Simulation summary

HSE06 run on Zr3FeRh2 (space group P4/mmm) finished: total magnetic moment per atom = 0.40 μB/atom
HSE06 run on MgGa2S3Se (space group P1) finished: theoretical band-gap energy = 3.54 eV
LDA run on tetragonal MgZn4SSe4 (space group I-4m2) finished: average electron effective mass = 0.11 m_0
r2SCAN run on trigonal ZnVF6 (zinc vanadium fluoride) (space group P312) (remark: doubtful: the run may have ended in a false, metastable or unconverged electronic or spin state) finished: electronic density of states near the Fermi level (within about 0.2 eV) = 0.643 states/eV per atom